Calculations on Li4Zn3Al [P-4m2] with phonons alone in r2SCAN, at 300 K yield a r2SCAN electron mean free path at 300 K, including any spin-orbit correction of 13.4 nm and an electron-phonon resistivity ρe-ph at T = 300 K of 8.22 μΩ·cm.